Calculated properties

r²SCAN run on Li5Ni2N3 (C2/m) finished: magnetic moment = 0.00 μB per atom
r2SCANh run on TiHfPb2O6 (P4mm) finished: magnetic moment = 0.00 μB per atom
PBEsol+DMFT at 600 K run on Fe2SrN3 (Cmc2_1), double counting: following, kelvin: 600 finished: magnetic ions' share of the states at the poorer edge of the gap by DMFT, taken as 0 if there is no gap or a wide band sets it = 0.0 %
r²SCAN run on TaLi2SbO6 (Pnn2) finished: density = 6.18 g/cm³, energy above competing phases = 37 meV/atom, cohesive energy = 5.43 eV/atom